* InCu3Ag (P-1): HSEsol near-Fermi-level density of states (DOS, window half-width ≈ 0.2 eV) 0.225 states/eV per atom
* RuYO4 (P21/c), (001) slab, thickness t = 3.6 Å: DFT (r2SCAN) near-Fermi-level density of states (DOS, window half-width ≈ 0.2 eV) 0.723 states/eV per atom
* Ru4NbTi3 (P4/mmm), (110) slab, thickness t = 10.8 Å: DFT (r2SCAN) near-Fermi-level density of states (DOS, window half-width ≈ 0.2 eV) 0.640 states/eV per atom
* Pt3Ga (I4/mcm), (101) surface, 4.5 Å film: rev-vdW-DF2 (remark: doubtful) near-Fermi-level density of states (DOS, window half-width ≈ 0.2 eV) 0.933 states/eV per atom
* Zn2Pd5Mg (I4/mmm), (100) slab, thickness t = 10.2 Å: DFT (r2SCAN) near-Fermi-level density of states (DOS, window half-width ≈ 0.2 eV) 0.202 states/eV per atom
* Sn3Y5 (I4/mcm), (101) slab, thickness t = 5.4 Å: DFT (PBEsol) near-Fermi-level density of states (DOS, window half-width ≈ 0.2 eV) 1.286 states/eV per atom
* Ag2CuIn4 (C2/m): hybrid DFT (HSE06) near-Fermi-level density of states (DOS, window half-width ≈ 0.2 eV) 0.327 states/eV per atom
* Au2InSn (Pmmn), (100) surface, 6.4 Å film: DFT (r2SCAN) (remark: doubtful) near-Fermi-level density of states (DOS, window half-width ≈ 0.2 eV) 0.469 states/eV per atom
* HfPt2Au, (110) film, about 12 Å thick: DFT-LDA near-Fermi-level density of states (DOS, window half-width ≈ 0.2 eV) 0.347 states/eV per atom
* Ni3V (Pmmn), (100) slab, thickness t = 4.0 Å: r2SCAN+rVV10 near-Fermi-level density of states (DOS, window half-width ≈ 0.2 eV) 1.149 states/eV per atom
* VMo6 (R-3m), (0001) surface, 18.8 Å film: HISS near-Fermi-level density of states (DOS, window half-width ≈ 0.2 eV) 0.422 states/eV per atom
* Al7Ga5 (C2/m), (100) slab, thickness t = 13.1 Å: hybrid DFT (HSE06) (remark: doubtful) near-Fermi-level density of states (DOS, window half-width ≈ 0.2 eV) 0.340 states/eV per atom
* Hf2RuAl3 (P63/mmc), (10-10) surface, 4.5 Å film: DFT (r2SCAN) near-Fermi-level density of states (DOS, window half-width ≈ 0.2 eV) 0.994 states/eV per atom
* AsP (C2/m): DFT (PBEsol) near-Fermi-level density of states (DOS, window half-width ≈ 0.2 eV) 0.187 states/eV per atom, average electron speed at the Fermi level 6.289 10⁵ m/s
* ScPd5Ag2 (I4/mmm), (100) surface, 8.0 Å film: DFT (PBEsol) near-Fermi-level density of states (DOS, window half-width ≈ 0.2 eV) 0.568 states/eV per atom
* ScLa4Mg3 (P4/mmm), (110) slab, thickness t = 8.2 Å: DFT (r2SCAN) near-Fermi-level density of states (DOS, window half-width ≈ 0.2 eV) 1.195 states/eV per atom
* ordered Ta0.8Nb0.2W (P4/mmm), (110) slab, thickness t = 9.1 Å: DFT (PBEsol) near-Fermi-level density of states (DOS, window half-width ≈ 0.2 eV) 0.754 states/eV per atom
* Ru2LaGeSi (I4mm), (100) slab, thickness t = 6.3 Å: DFT (r2SCAN) near-Fermi-level density of states (DOS, window half-width ≈ 0.2 eV) 0.672 states/eV per atom
* MnPd10 (C2/m), (100) surface, 13.4 Å film: AM05 near-Fermi-level density of states (DOS, window half-width ≈ 0.2 eV) 1.634 states/eV per atom, spin polarization around the Fermi energy 2.77 %, largest local spin magnetic moment μ_spin 4.007 Bohr magnetons
* Al2Pt8Rh (C2/m), (001) slab, thickness t = 11.8 Å: hybrid DFT (HSE06) near-Fermi-level density of states (DOS, window half-width ≈ 0.2 eV) 0.531 states/eV per atom
* SnGa2Pt7 (I4/mmm), (100) slab, thickness t = 8.1 Å: LDA (VWN) near-Fermi-level density of states (DOS, window half-width ≈ 0.2 eV) 0.540 states/eV per atom
* CaSr6Ba2 (C2/m), (001) slab, thickness t = 11.9 Å: r2SCAN+SOC near-Fermi-level density of states (DOS, window half-width ≈ 0.2 eV) 1.543 states/eV per atom
* Ba2AuCuAs2 (P-6m2): hybrid DFT (HSE06) near-Fermi-level density of states (DOS, window half-width ≈ 0.2 eV) 0.027 states/eV per atom
* Cu2GeTe3 (Imm2), (010) slab, thickness t = 18.8 Å: GAM near-Fermi-level density of states (DOS, window half-width ≈ 0.2 eV) 0.166 states/eV per atom
* Ga2ZnSr (Cmcm), (001) slab, thickness t = 10.1 Å: optPBE-vdW near-Fermi-level density of states (DOS, window half-width ≈ 0.2 eV) 0.712 states/eV per atom
* L21 InCu2Sm: BEEF-vdW (remark: not the ground state) near-Fermi-level density of states (DOS, window half-width ≈ 0.2 eV) 2.314 states/eV per atom, average electron speed at the Fermi level 1.334 10⁵ m/s, spin polarization around the Fermi energy 68.04 %
* GeSbTe3 (R3m): DFT-LDA near-Fermi-level density of states (DOS, window half-width ≈ 0.2 eV) 0.525 states/eV per atom
* RuTiSi (Pnma), (100) slab, thickness t = 12.1 Å: hybrid DFT (HSE06) near-Fermi-level density of states (DOS, window half-width ≈ 0.2 eV) 0.478 states/eV per atom
* AlAgMg6 (I4/mmm): HSEsol near-Fermi-level density of states (DOS, window half-width ≈ 0.2 eV) 0.309 states/eV per atom
* Ba2N (R-3m), (10-11) slab, thickness t = 6.7 Å: DFT-LDA near-Fermi-level density of states (DOS, window half-width ≈ 0.2 eV) 0.538 states/eV per atom
* Y5Cu4Al (P4/mmm), (110) surface, 7.3 Å film: DFT (r2SCAN) near-Fermi-level density of states (DOS, window half-width ≈ 0.2 eV) 0.781 states/eV per atom
* IrY3O (Cmcm), (100) slab, thickness t = 5.5 Å: DFT (PBEsol) near-Fermi-level density of states (DOS, window half-width ≈ 0.2 eV) 0.853 states/eV per atom